Be on In's site in bixbyite In2O3 in Ia-3 (charge +1, spin 1, on the In site with 6 O at a mean 2.19 Å, about C1 symmetry, nucleus: In with 6 O at 2.12 to 2.27 Å, 2.23 Å from the atom with the most spin) was studied in DD-PBE0 on HSE06 geometries (remark: a lower, rearranged state exists), where its NQCC of ¹¹⁵In equals 129 MHz and its N↑ − N↓ in the atom's Voronoi cell equals -0.006 electrons.

Within HSE06, a zinc dopant on a gallium site complexed with an indium dopant on a gallium site in beta-gallia (charge 0, spin 1/2, on the Ga site with 4 O at a mean 1.84 Å and the Ga site with 6 O at a mean 2.00 Å, about Cs symmetry, nucleus: In with 6 O at 2.07 to 2.20 Å, part of the defect, 3.7 Å from the atom with the most spin) is found to have a NQCC of ¹¹⁵In of 123 MHz, an asymmetry of the EFG tensor of 0.28 and a N↑ − N↓ in the atom's Voronoi cell of 0.000 electrons.

A manganese dopant on a gallium site in indium gallium zinc oxide in P2/m (Ga and Zn ordered in rows, charge -1, spin 5/2, about Cs symmetry, nucleus: In with 6 O at 2.17 to 2.23 Å, 3.66 Å from the atom with the most spin) was studied in DD-PBE0 on HSE06 geometries, where its NQCC of ¹¹⁵In equals 185 MHz and its N↑ − N↓ in the atom's Voronoi cell equals 0.002 electrons.

Within DD-PBE0 on HSE06 geometries, a nitrogen dopant on an oxygen site complexed with an indium dopant on a hafnium site in m-hafnium dioxide (charge +1, spin 1/2, on the O site with 3 Hf at a mean 2.08 Å, about C1 symmetry, nucleus: In with 6 O at 2.09 to 2.31 Å, part of the defect, 3.1 Å from the atom with the most spin) is found to have a NQCC of ¹¹⁵In of 186 MHz and a N↑ − N↓ in the atom's Voronoi cell of 0.000 electrons.